{"formula": "Si(111) with one H bonded to every outermost Si atom", "case": "etch step (*Si)Ge(OH)3 → *Si(OH) + Ge(OH)2(g) (Ge(OH)2 leaving), 1.15 nm² slab cell", "xc": "RPBE//r2SCAN+rVV10", "remark": "r2SCAN+rVV10 missed its lab check on desorption", "reaction energy including product desorption [eV]": -0.22, "energy change on desorption of the gaseous product [eV]": 0.01}
{"formula": "free-standing (100) slab of antipolar orthorhombic (Pbca) ZrO2 with 6 cation layers", "case": "indexing cell: 10.1 × 5.3 × 5.1 Å, surface substitution: O → 2 F, count on each face: 2 per 27 Å² cell", "xc": "r2SCAN+rVV10", "remark": "not checked against measurements", "Δd_1,2/d_bulk (cation layers counted from the surface, average of both surfaces) [%]": 10.0, "Δd_2,3/d_bulk (cation layers counted from the surface, average of both surfaces) [%]": -1.0, "Δd_3,4/d_bulk (cation layers counted from the surface, average of both surfaces) [%]": 1.7}
{"formula": "sinoite (disilicon dinitride oxide)", "case": "interstitial H atom, charge +1, C1 symmetry, local vibrational mode: the only one, mainly a stretch of N-H", "xc": "DFT-r2SCAN", "KE(defect H)/KE(mode)": 0.94, "squared amplitude of the normalised mass-weighted eigenvector on one N atom at a distance of 1.04 Å from the defect H": 0.06}
{"formula": "amorphous InGaZnO4 (a-InGaZnO4)", "case": "Ga atom (bonded to 5 O; to 4 O without the defect; 3.04 Å from the defect) at interstitial H (charge -1; as H on metal; nearest metals Ga at 1.7 Å, Zn at 1.7 Å, Ga at 3.0 Å, In at 3.3 Å and Ga at 3.4 Å)", "xc": "HSE06 on r2SCAN geometries", "remark": "such values missed their lab check; a learned potential made the glass; the structure isn't a minimum in HSE06; usually not the lowest form at this charge", "⁷¹Ga quadrupole coupling C_Q (eQV_zz/h) [MHz]": 20.3}